Computed values

| Formula | Symmetry | Theory | Bulk modulus [GPa] |
|---|---|---|---|
| LaPt2Zn | R-3m | r²SCAN | 108 |
| NiRu3P4 | Pm | r²SCAN | 202 |